First-principles data

| crystal | space group | case | method | remark | result |
|---|---|---|---|---|---|
| amorphous InGaO_x (In/Ga = 1/1) | - | O atom (bonded to 3 In; 2.70 Å from the defect) at interstitial H (charge -1; as a hydroxyl; nearest metals Ga at 2.6 Å, In at 2.7 Å, In at 2.9 Å, In at 2.9 Å and Ga at 2.9 Å) | DFT-r2SCAN | such values missed their lab check; a learned potential made the glass; metals trap two of the electrons, and in HSE06 such forms are almost never as stable as charge +1 | electric quadrupole coupling constant C_Q of the O-17 nucleus -3.90 MHz; quadrupole asymmetry parameter η 0.69 |
| cluster of 4 Zn atoms on α-cristobalite SiO<sub>2</sub>(101) with 4.9 surface F per nm² | - | lowest form found, unreacted with the surface | r²SCAN+rVV10 | this method missed its lab check | binding energy per atom relative to isolated adatoms (positive = bound) 0.30 eV; detachment energy of one atom to an isolated adatom 0.80 eV; E<sub>form</sub> per atom (vs. bulk metal) 1.25 eV; E<sub>b</sub>/n relative to isolated gas-phase atoms (positive = bound) 0.43 eV; fragmentation energy, N → 2 + 2 atoms, both fragments adsorbed 1.04 eV |
| GeO2 on Ge(001) | - | Ge atom (bonded to 3 O at 1.75 to 1.76 Å and 1 Ge at 2.47 Å; 1.4 Å from the defect's centre; 1.0 Å into the amorphous GeO2 from the interface) at an O vacancy (charge 0; 0.1 Å into the amorphous GeO2 from the interface) in a stack | DFT-HSE06 | one small model of the interface | germanium partial atomic charge (IAO scheme, ground state) 1.32 e |
| trigonal Al<sub>3</sub>Ni<sub>2</sub> | P-3m1 | cleavage along the (10-10) plane, D513 structure, cut between atomic planes 1.16 Å apart, with Al outermost on one side and Ni and Al on the other | DFT-r2SCAN | - | traction at a rigid opening displacement of 1.4 Å 16.1 GPa; traction at a rigid opening displacement of 1.9 Å 9.53 GPa; traction at a rigid opening displacement of 2.6 Å 4.36 GPa; traction at a rigid opening displacement of 3.6 Å 1.15 GPa |
| MgAl2O4 spinel | Fd-3m | interstitial Co | DFT-HSE06 | a lower state may be missing; this method missed its lab check | highest stable charge state 3 e; lowest stable charge state -1 e |
| amorphous Ga-Zn oxide (Ga:Zn = 1:1) | - | O atom (bonded to 1 Ga and 2 Zn; 3.26 Å from the defect) at an O vacancy holding one H (charge -1; as H on metal; the missing O was bonded to 1 Ga and 3 Zn; nearest metals Zn at 1.7 Å, Ga at 1.7 Å, Zn at 1.8 Å, Zn at 2.1 Å and Zn at 3.7 Å) | DFT-r2SCAN | not checked against measurements; a learned potential made the glass; it may ionize in a larger cell; metals trap two of the electrons; without the cell's charged background, about 0.2 eV higher per unit of positive charge; with the core hole its sign may differ | initial-state oxygen 1s core-electron binding energy minus its mean value in the film without defects -0.73 eV; initial-state O 1s core-level binding energy shift relative to the same atom in the defect-free structure -0.03 eV |
| bare Al(111) slab | - | N atom (bonded to 2 C and Hf, and to Al of the surface) of intact adsorbed HfCp(NMe2)3, coverage 0.91 per nm² | PBEsol ΔSCF on r²SCAN+rVV10 geometries | not checked against measurements; the hole is probably overscreened in this small cell | core-level N 1s binding-energy shift (relative to N bonded to 2 C and Hf in gaseous HfCp(NMe2)3, a mean over 3 such atoms, after adding the adsorbate-free surface's work function) 0.49 eV |
| layered hexagonal AlN (layers constrained to be planar) co-doped with 2.08% Si on the cation sublattice and 2.08% C on the anion sublattice | - | stress-free, one quasi-random Al47SiCN47 cell | DFT-r2SCAN | not checked against measurements | lattice constant a 3.290 Å; lattice constant c 4.150 Å |
| acid dissociation [As(H<sub>3</sub>SiO<sub>4</sub>)(OH)<sub>2</sub>] ⇌ [As(H<sub>2</sub>SiO<sub>4</sub>)(OH)<sub>2</sub>]⁻ + H⁺ in water | - | ligand, in any protonation state: silicate | ωB97M-V/SMD//B3LYP-D4 with 12 explicit outer waters plus a DLPNO-CCSD(T) correction found without them | the same calculation in ωB97M-V/SMD missed its lab check; the method's mean absolute error on like measurements is 1.9 log units | acid dissociation exponent at 25 °C 9.8 |
| dissociation of SiH<sub>2</sub>Cl<sub>2</sub>* into SiHCl<sub>2</sub>* and H* on the Si-terminated C54 TiSi<sub>2</sub>(111) surface precovered with 5.9 I atoms/nm² | - | 1.36 nm² cell | harmonic transition-state theory on RPBE//rev-vdW-DF2 | the layer has a lower arrangement that the search missed; the surface itself rearranges; counts from the reactant's rearranged layer; the top may be too high, as its layer is in a higher form than the reactant's | log10(s<sub>r</sub>) at 300 °C, with s<sub>r</sub> the reactive sticking coefficient without blocking by the layer -19.9 |
| gaseous PtS2 | - | name: platinum disulfide | G0W0@ωB97X-D3(BJ)//ωB97X-D3(BJ) | not checked against measurements; spin-contaminated | vertical ionization energy from occupied level 1 (counted from the HOMO, degenerate levels as one) 9.7 eV; vertical ionization energy from occupied level 2 (counted from the HOMO, degenerate levels as one) 10.3 eV; vertical ionization energy from occupied level 3 (counted from the HOMO, degenerate levels as one) 10.8 eV; vertical ionization energy from occupied level 4 (counted from the HOMO, degenerate levels as one) 11.1 eV; vertical ionization energy from occupied level 5 (counted from the HOMO, degenerate levels as one) 13.1 eV; vertical ionization energy from occupied level 6 (counted from the HOMO, degenerate levels as one) 14.3 eV |
| x = 1.5 composition of a-SiOₓ modeled by Si<sub>44</sub>O<sub>66</sub> | - | reaction Si-O + HCl → Si-Cl + H-O of one molecule with one Si-O bond, at one 1.63 Å bond picked as typical, with the attacked Si bonded to 4 O, and the leaving O to 2 Si at an angle of 156° to the bond | transition-state theory on r²SCAN+rVV10 | not checked against measurements; the glass is a bond-switching model; may be several orders of magnitude too high; no tunnelling or back reaction | common logarithm of the rate constant in s⁻¹ at T = 25 °C, given a molecule neighboring the bond -15.8; decadic logarithm of the rate in s⁻¹, normalised per bond, with the dissolved molecules in equilibrium with 1 bar of gas at 25 °C -21.7 |